Computed values

short-circuited asymmetric capacitor of tetragonal PbTiO3 (001) (P4mm) on SrRuO3(001) with SrO termination, topped by Pd(001), 17 cation planes thick, ending in TiO2, cubic perovskite SrRuO3 and fcc Pd strained to fit the film, abrupt single-domain model, polarized toward the top interface, planes counted from the interface that the polarization points away from by r2SCAN+rVV10 (remark: not checked against measurements) => mean Bader charge per cation in cation plane 13 2.32 e, mean Bader charge per cation in cation plane 14 1.44 e, mean Bader charge per cation in cation plane 15 2.32 e, mean Bader charge per cation in cation plane 16 1.44 e, mean Bader charge per cation in cation plane 17 2.14 e
shorted metal/ferroelectric/metal capacitor with P4mm PbTiO3 (001) on SrO-ended SrRuO3(001) (bottom) and under SrO-ended SrVO3(001) (top), 17 cation planes thick, ending in TiO2, cubic perovskite SrRuO3 and cubic perovskite SrVO3 strained to fit the film, abrupt single-domain model, polarized away from the top interface, reached by spontaneous reversal from the opposite polarity, planes counted from the interface that the polarization points away from by r2SCAN+rVV10 (remark: not checked against measurements) => mean Bader charge per cation in cation plane 13 2.31 e, mean Bader charge per cation in cation plane 14 1.44 e, mean Bader charge per cation in cation plane 15 2.31 e, mean Bader charge per cation in cation plane 16 1.43 e, mean Bader charge per cation in cation plane 17 2.28 e